DFT results

Q: What does RPBE//rev-vdW-DF2 give for the reaction Ru(EtCp)(dmpd)* → Ru(EtCp)* + dmpd* on Ru(0001) precovered with 7.5 NH per nm² (1.59 nm² cell, dmpd: 2,4-dimethylpentadienyl) (remark: the layer has a lower arrangement that the search missed; DFT didn't follow the whole path)?
A: The apparent activation energy relative to the gas-phase reactant is 3.44 eV.

Q: What does optB88-vdW//rev-vdW-DF2 give for the dissociation step *CH3OH → *CH3 + *OH on O/Mo(110) with 8.0 O atoms per nm² already on the surface (slab cell with a surface area of 1.12 nm²) (remark: the same calculation in rev-vdW-DF2 missed its lab check on clean surfaces' barriers; any barrier to entering the layer is left out)?
A: The apparent activation energy relative to the gas-phase reactant is 0.16 eV.